Simulation summary

orthorhombic LaSO (Cmce, No. 64), (1 1 0) face, 5.4 Å film by DFT (PBEsol) => EA 1.88 eV
Sr2YTaO6 (P21/c), (010) surface, 8.8 Å film by r2SCAN+D3(BJ)-ATM => EA 1.82 eV
monoclinic CdAg₂GeSe₃Te (Cm, No. 8), (0 1 0) face, 16.8 Å film by DFT (r2SCAN) => EA 4.80 eV
rhombohedral AuK₅P₂ (R-3m, No. 166), (11-20) face, 11.1 Å film by DFT (PBEsol) => EA 2.04 eV
K2AgAuTe2 (P-6m2), (11-20) surface, 9.4 Å film by DFT (r2SCAN) => EA 2.54 eV
SnGe5 (Cmc21), (100) surface, 12.3 Å film, hydrogen-capped by DFT-LDA => EA 3.72 eV
orthorhombic SnHfS₃Se (Imm2, No. 44), (1 1 0) face, 10.4 Å film by TASK => EA 4.77 eV
InGa3N4 (I-42m), (100) surface, 11.6 Å film by hybrid DFT (HSE06) => EA 3.27 eV